Computed values

We ran r²SCAN on V4InGaC2 (space group P-6m2) and found that its mean atoms-in-molecules (AIM) charge on V is 1.21 e, its mean atoms-in-molecules (AIM) charge on In is -0.52 e, its mean atoms-in-molecules (AIM) charge on Ga is -0.66 e and its mean atoms-in-molecules (AIM) charge on C is -1.83 e.
When Na3LaSc2Te6 (space group C2/m) is calculated with r2SCAN+rVV10, the mean atoms-in-molecules (AIM) charge on Na is 0.85 e, the mean atoms-in-molecules (AIM) charge on La is 1.73 e, the mean atoms-in-molecules (AIM) charge on Sc is 1.72 e and the mean atoms-in-molecules (AIM) charge on Te is -1.29 e.
We ran r2SCAN+rVV10 on Pt3Se4 (platinum selenide) (space group R-3m, no. 166) and found that its mean atoms-in-molecules (AIM) charge on Pt is 0.03 e and its mean atoms-in-molecules (AIM) charge on Se is -0.02 e.
When C16H12N2O4PbS (space group P-1) is calculated with r2SCAN+rVV10, the mean atoms-in-molecules (AIM) charge on N is -1.33 e, the mean atoms-in-molecules (AIM) charge on H is 0.09 e, the mean atoms-in-molecules (AIM) charge on Pb is 1.42 e, the mean atoms-in-molecules (AIM) charge on C is 0.32 e, the mean atoms-in-molecules (AIM) charge on O is -1.27 e and the mean atoms-in-molecules (AIM) charge on S is 0.02 e.